Q: What does HSE06 on r²SCAN geometries give for an O atom (bonded to 3 Ga; 2.96 Å from the defect) at an O vacancy with one H 3.9 Å away (charge -1; as H on metal; the missing O was bonded to 3 Ga; the metals nearest to the vacant site are Ga at 1.3 Å, Ga at 1.5 Å, Zn at 1.8 Å, Zn at 3.2 Å and Zn at 3.3 Å) in amorphous gallium zinc oxide with an atomic Ga:Zn ratio of 1:1 (remark: such values missed their lab check; a learned potential made the glass; metals trap two of the electrons)?
A: The electric quadrupole coupling constant C_Q of the O-17 nucleus is 5.35 MHz.

Task: estimate the r²SCAN+rVV10 on rev-vdW-DF2 geometries result for an ordered monolayer of the phosphonic acid C18H39O3P (R-PO(OH)2 → RPO3* + H2, R = octadecyl) on bare Co(0001) surface (3.81 molecules/nm², 1 per cell) (remark: this kind of calculation missed its lab check; such changes were mostly too negative).
Answer: work-function modification Δϕ due to the coating -0.80 eV

Task: estimate the LAK on r²SCAN geometries result for an O atom (bonded to 1 Ga and 2 Zn; 2.78 Å from the defect) at an O vacancy (charge +2; the missing O was bonded to 2 Ga and 1 Zn; nearest metals Zn at 2.2 Å, Ga at 2.7 Å, Ga at 3.3 Å, Ga at 3.5 Å and Zn at 3.5 Å) in amorphous gallium zinc oxide with an atomic Ga:Zn ratio of 2:1 (remark: such values missed their lab check; a learned potential made the glass).
Answer: electric quadrupole coupling constant C_Q of the O-17 nucleus 4.74 MHz

Task: estimate the RPBE on rescaled r²SCAN geometries result for I in an interstitial position in RhAl (rhodium aluminide) in #221 (in 1 bar HI + 1 bar H2, provided no compound precipitates) (remark: not checked against measurements; the small cell strains the interstitial, raising its energy).
Answer: log10 of the iodine solubility (atoms per host atom) at 100 °C -160.7, log10 of the iodine solubility (atoms per host atom) at 400 °C -91.3 and log10 of the iodine solubility (atoms per host atom) at 800 °C -59.1